Calculated properties

TaSiC₂ in P6₃mc, no. 186, As(C) defect (next to 3 Si and 1 Ta), 1 out of 16
functional: PBEsol
remark: doubtful: it includes the strain energy of another functional's geometry
substitution energy: 0.95 eV

In₃PSb₂ in P3m1, no. 156, Sn(In) defect (next to 1 P and 3 Sb), 1 out of 12
functional: PBE+D3(BJ)
substitution energy: 0.49 eV

InGaSe2 in R3m, Br substituting for Se (next to 3 Ga), under +2% of biaxial strain in the (0001) plane (on the ordered crystal's own axes), 1 in 14
functional: PBE+D3(BJ)
substitution energy: 0.69 eV

NaNO₂ (sodium nitrite) in Imm2, no. 44, Zr(Na) defect, 1 out of 8
functional: PBEsol
substitution energy: -1.30 eV

SnGeSi in P3m1, no. 156, Al(Sn) defect (next to 4 Ge), 1 out of 8
functional: rSCAN
remark: doubtful: it includes the strain energy of another functional's geometry
substitution energy: -0.24 eV

KNaSe in F-43m, P substituting for Se, 1 in 8
functional: PET-OMat-S (machine-learned potential)
substitution energy: 3.12 eV

Ti₂GaAs₃ in P-6m2, no. 187, Cd(Ga) defect, 1 out of 4
functional: PBE
substitution energy: -0.18 eV

Hf₂S₂SeTe in P3m1, no. 156, Zr(Hf) defect (6-fold site), 1 out of 8
functional: MACE-MPA-0 (machine-learned potential)
remark: doubtful: it includes the strain energy of another functional's geometry
substitution energy: 0.07 eV

CuAlTe₂ (copper aluminium ditelluride) in I-42d, no. 122, Cd(Al) defect, 1 out of 8
functional: PBE
substitution energy: 0.52 eV

Sc2InGaO6 in R3, Sn substituting for Ga, 1 in 4
functional: LDA
remark: doubtful: it includes the strain energy of another functional's geometry
substitution energy: 2.43 eV

K₃TaO₈ in I-42m, no. 121, Na(K) defect (8-fold site), 1 out of 6
functional: r²SCAN
remark: doubtful: it includes the strain energy of another functional's geometry
substitution energy: 0.63 eV

ordered W₀.₅Mo₀.₅Te₂ in P-6m2, no. 187, vanadium replacing W, 1 out of 4
functional: PET-OMat-S (machine-learned potential)
remark: doubtful: it includes the strain energy of another functional's geometry
substitution energy: -0.73 eV

ordered AlP₀.₅As₀.₅ in P3m1, no. 156, Sn(As) defect, 1 out of 9
functional: MACE-MPA-0 (machine-learned potential)
substitution energy: 1.87 eV

Zr₂CN in R-3m, no. 166, Hf(Zr) defect, 1 out of 14
functional: r²SCAN
substitution energy: -0.14 eV

cubic strontium disilicide, Sb(Si) defect, 1 out of 16
functional: PBE
remark: doubtful: it includes the strain energy of another functional's geometry
substitution energy: 0.35 eV

RuB2-type osmium diboride, Fe(Os) defect, 1 out of 8
functional: r²SCAN
remark: doubtful: it includes the strain energy of another functional's geometry
substitution energy: 0.37 eV

Ta3TiC4 in P4/mmm, Zr substituting for Ti, 1 in 4
functional: PET-OMat-S (machine-learned potential)
substitution energy: 0.19 eV

Pd₂Al₃ in C2/m, no. 12, Au(Pd) defect, 1-in-12 doping, with -1.5% equibiaxial strain parallel to (11-20)
functional: PET-MAD-S 1.6 (machine-learned potential)
substitution energy: 0.93 eV

YScGaN3 in P3m1, Pb substituting for Sc, 1 in 4
functional: PBEsol
substitution energy: 6.94 eV

Ga2Al2SbAs3 in C2, Zn substituting for Al (next to 4 As), 1 in 12
functional: r²SCAN
remark: doubtful: it includes the strain energy of another functional's geometry
substitution energy: 0.91 eV

WMoS4 in P-6m2, Bi substituting for W, 1 in 4
functional: PET-MAD-S 1.6+D3(BJ) (machine-learned potential)
substitution energy: 5.76 eV

β-gallium monosulfide, Se(S) defect, 1 out of 16
functional: SevenNet-0+D3(BJ) (machine-learned potential)
substitution energy: 0.33 eV

WTeO₆ in R-3, no. 148, Mo(W) defect, biaxially strained by +1% in the ordered crystal's own (0001) plane, 1 out of 4
functional: PW91
remark: doubtful: it includes the strain energy of another functional's geometry
substitution energy: 1.13 eV

Mo2SSe2Te in P3m1, Sb substituting for Te, under +1.6% of biaxial strain in the (0001) plane, 1 in 4
functional: PET-MAD-S 1.6+D3(BJ) (machine-learned potential)
substitution energy: 0.59 eV